Computed values

- BaMgAgGe2 in #119: DFT (r2SCAN) bulk resistivity at room temperature 18.3 μΩ·cm